First-principles data

Q: What does DFT-HSE06 give for interstitial H next to interstitial O in monoclinic ZrO2 in P21/c (charge 0, spin 1/2, about C1 symmetry, nucleus: Zr with 8 O at 2.10 to 2.40 Å, 2.21 Å from the atom with the most spin) (remark: this charge is never the stable one; the isotropic part is numerically unsure by about 3 MHz; the isotropic part lacks core polarization)?
A: The principal ⁹¹Zr hyperfine value (smallest in size) is 8.96 MHz, the principal ⁹¹Zr hyperfine value (middle in size) is 9.62 MHz and the principal ⁹¹Zr hyperfine value (largest in size) is 10.9 MHz.

Task: estimate the DFT-HSE06 result for a vacancy of O next to a vacancy of O in HfZrO4 in Pc (polar orthorhombic phase, Hf and Zr in alternate (001) planes, charge -1, spin 1/2, on the O site with 2 Hf and 2 Zr at a mean 2.19 Å and the O site with 2 Hf and 2 Zr at a mean 2.19 Å, about C1 symmetry, nucleus: Zr with 6 O at 2.07 to 2.24 Å, 3.4 Å from the atom with the most spin) (remark: hardly checked against measurements for such a metal; this charge is never the stable one; much of the isotropic part may be the PAW potential's error; the isotropic part is numerically unsure by about 3 MHz; the orbital term is left out, and may be large; the isotropic part lacks core polarization).
Answer: principal ⁹¹Zr hyperfine value (smallest in size) 9.97 MHz, principal ⁹¹Zr hyperfine value (middle in size) 14.7 MHz and principal ⁹¹Zr hyperfine value (largest in size) 19.2 MHz